First-principles data

crystal, symmetry, case, method, remark, result
ZnCoHfSc (110), "P4mm, tetragonal", 4.5 Å thick film, DFT (PBEsol), -, DOS within ~0.2 eV of EF 0.928 states/eV per atom; max. atomic spin moment ms 0.000 μ_B
ZnHgBe2Te4 (11-20), "P3m1, trigonal", 8.3 Å thick film, DFT (PBEsol), -, electron affinity χ 3.53 eV
NiAs-type AlP, P63/mmc, "(10-10) surface, 12.4 Å film", r²SCAN+rVV10, -, work function Φ 5.90 eV
MgCd2S2Se, Cm, "neutral S interstitial, 36-atom cell", DSH, -, calculated maximum gap around the Fermi energy 2.699 eV; calculated occupied-unoccupied gap 2.699 eV
Ni5Pd (10-10), "P-62m, hexagonal", 11.3 Å thick film, DFT (PBEsol), -, magnetic moment per atom 0.62 μB per atom
TiO, "P-62m, hexagonal", "substitutional niobium impurity at the titanium site (NbTi) (3-fold site), on 1 of 18 sublattice sites", HSE03, "doubtful: the average over energy may be far from the value at the Fermi level itself, and can even change the other way", DOS within ~0.4 eV of EF 0.241 states/eV per atom
BaLaTe2, P63/mmc, "neutral Ba vacancy, 32-atom cell, from the pure elements", DFT (PBEsol), -, ΔEf 2.17 eV
Au2SnBi, P-6m2, -, DFT (PBEsol), -, DOS within ~0.4 eV of EF 0.409 states/eV per atom
SnIn2S (110), "I-42d, tetragonal", 8.8 Å thick film, HSE06 hybrid DFT, -, IP 4.85 eV
GaAuSc, "P-6m2, hexagonal", "substitutional mercury impurity at the gallium site (HgGa), on 1 of 12 sublattice sites", r2SCAN meta-GGA, -, a-axis lattice constant 4.421 Å; c-axis length 6.551 Å; average nearest-neighbor distance at the 10-coordinate dopant site 2.939 Å; lattice volume change on a per-atom basis 1.032 %
alpha-Zn3P2, -, "substitutional iridium impurity at the zinc site (IrZn) (site 1 of 3), on 1 of 24 sublattice sites", r2SCAN meta-GGA, -, a-axis lattice constant 8.040 Å; c-axis length 11.17 Å; average nearest-neighbor distance at the 3-coordinate dopant site 2.348 Å; lattice volume change on a per-atom basis -1.230 %
In2ZnGeO6, "R3, rhombohedral", "substitutional magnesium impurity at the indium site (MgIn) (site 1 of 2), on 1 of 8 sublattice sites", HSE06 hybrid DFT, "doubtful: the run may have ended in a false, metastable or unconverged electronic or spin state", calculated maximum gap around the Fermi energy 3.232 eV; calculated occupied-unoccupied gap 0.000 eV; max. atomic spin moment ms 0.107 μ_B
Co4Fe3Ge2 (0001), "P-3m1, trigonal", 7.4 Å thick film, DFT (PBEsol), -, calculated bandgap energy 0.00 eV
Sr2BaS3, "Immm, orthorhombic", "substitutional oxygen impurity at the sulfur site (OS) (site 1 of 2), on 1 of 15 sublattice sites", HSE06 hybrid DFT, -, calculated maximum gap around the Fermi energy 3.270 eV; calculated occupied-unoccupied gap 3.270 eV
TaV2W3, P4/mmm, -, HSE03, -, DOS within ~0.4 eV of EF 0.733 states/eV per atom
Cu7Pd2 (11-20), "P-31m, trigonal", 6.8 Å thick film, HISS, -, calculated bandgap energy 0.00 eV
Sn4NiPd (010), "P2_1/c, monoclinic", 10.4 Å thick film, HSE06 hybrid DFT, -, work function Φ 4.32 eV
TiHfS4, "Imma, orthorhombic", -, DFT (PBEsol), -, E_f -1.46 eV per atom
Cd4PtPdY3, "Cm, monoclinic", -, PET-OMAD-S (machine-learned potential), -, S-wave velocity of the polycrystalline material 1.795 km/s; θD^el 213.8 K
mitrofanovite Pt3Te4, "R-3m, rhombohedral", "substitutional yttrium impurity at the platinum site (YPt) (next to 6 Te), on 1 of 21 sublattice sites", PET-OMAD-S (machine-learned potential), -, substitution energy E_sub -0.76 eV
AlCu2LaMg (100), "I-4m2, tetragonal", 8.3 Å thick film, HSE06 hybrid DFT, doubtful, DOS within ~0.2 eV of EF 0.649 states/eV per atom
SrHOBr, P63mc, "F substituting for O, 1 in 8", HSE06 hybrid DFT, -, calculated maximum gap around the Fermi energy 5.221 eV; calculated occupied-unoccupied gap 0.000 eV
In2AgNi2, -, "(0001)-cut slab, thickness ≈ 10 Å, indices referred to the ordered cell, Bi substituted for the outermost In", r2SCAN meta-GGA, -, calculated bandgap energy 0.00 eV
CoAsTe, P213, -, r²SCAN+rVV10, -, E_f -0.23 eV per atom